compound, symmetry, functional, result
NaFe2F6, "P321, trigonal", r2SCAN+U, theoretical energy band gap 0.94 eV
BiXeBr3, "I4132, cubic", r2SCAN+rVV10, E_f -0.68 eV atom⁻¹
VNi2, "Cmcm, orthorhombic", r2SCAN, G 85 GPa; elastic modulus (E) 226 GPa
CsRbO, Pmn21, r2SCAN, crystallographic density Dx 4.49 g/cm^3; cohesive energy of the solid 2.47 eV atom⁻¹